Computed values

Crystal & Space group & System & Method & Result \\
\hline
BaPd$_{4}$CuSb$_{2}$ & R$\bar{3}$m & - & r²SCAN & compression modulus 82 GPa \\
CsAmNb$_{2}$O$_{7}$ & Pmc2$_{1}$ & - & r²SCAN & hole effective mass along the c axis 3.0 mₑ; hole effective mass along [010] 12 mₑ \\
LaNiAl$_{4}$Ge$_{2}$ & R$\bar{3}$m & - & r²SCAN & electron occupation of the 5d subshell per lanthanum atom 2.0; occupied La 5d band centre relative to E$_{F}$ -2.55 eV; electron occupation of the 4f subshell per lanthanum atom 0.2; occupied La 4f band centre relative to E$_{F}$ -1.52 eV; electron occupation of the 3d subshell per nickel atom 8.9; occupied Ni 3d band centre relative to E$_{F}$ -2.36 eV \\
Hf6ZrAl & Amm2 & - & r²SCAN & average Bader volume of Hf 21.6 Å3; average Bader volume of Zr 19.5 Å3; average Bader volume of Al 23.0 Å3 \\
C$_{11}$H$_{11}$F$_{3}$N$_{2}$O$_{3}$S & P$\bar{1}$ & - & r²SCAN+rVV10 & electron occupation of the 2p subshell per carbon atom 2.7; C 2p-band center vs. VBM (occupied states) -5.02 eV; electron occupation of the 1s subshell per hydrogen atom 0.7; H 1s-band center vs. VBM (occupied states) -5.21 eV; electron occupation of the 2p subshell per oxygen atom 4.6; O 2p-band center vs. VBM (occupied states) -4.70 eV \\
Sr$_{2}$SnSe$_{4}$ & Ama2 & - & r²SCAN + SOC & valence-band spin splitting Δ$_{v}$ 0.00 meV; valence-band spin-splitting coefficient α 0.08 eV Å; conduction-band spin splitting 0.00 meV \\
Rb2Y2PaSe6 & C2/m & - & r²SCAN+rVV10 shifted to the HSE06 gap & long-wavelength index of refraction 2.16; optical permittivity ε$_{opt}$ 4.67; 589 nm refractive index 2.34; Δn(λ → ∞) 0.157; optical birefringence at 589 nm 0.306; energy at which direct absorption first reaches 1 per micrometre 2.16 eV \\
TlBa$_{2}$FeO$_{5}$ & Cmc2$_{1}$ & - & r²SCAN+U & nearest-neighbour Fe–O distance 1.84 Å; nearest-neighbour Tl–O distance 2.17 Å; nearest-neighbour Ba–O distance 2.66 Å \\
La5U2S12 & C2/m & - & HSE06 & computed minimum direct band gap 0.18 eV \\
TlCuMnTe$_{2}$Se & P2$_{1}$/m & - & r²SCAN+rVV10 & principal component of the electric field gradient at the thallium site 5.35 ×10²¹ V/m²; (V$_{xx}$ − V$_{yy}$)/V$_{zz}$ at the Tl site 0.03; principal component of the electric field gradient at the copper site -1.87 ×10²¹ V/m²; (V$_{xx}$ − V$_{yy}$)/V$_{zz}$ at the Cu site 0.73; modulus of the copper nuclear quadrupole coupling e²Qq/h 9.96 MHz; max. NQR freq. (Cu) 5.41 MHz \\
RhNaF₄ & No. 14 & - & r²SCAN shifted to the HSE06 gap & energy at which direct absorption first reaches 1 per micrometre 3.49 eV; computed offset of the absorption onset above the band gap 0.11 eV; energy at which direct absorption first reaches 10 per micrometre 3.75 eV; direct optical absorption coefficient α at λ = 589 nm 0.00 per μm; ideal solar conversion efficiency of a 0.5 micron thick PV cell without phonon-assisted absorption 1.4 % \\
SnSb$_{11}$ & P3m1 & recoil-free γ-ray resonance absorption by tin-119 & r²SCAN+rVV10 & tin isomer shift referenced to SnO$_{2}$ or CaSnO$_{3}$ 2.42 mm/s; Sn Mössbauer ΔE$_{Q}$ 0.04 mm/s \\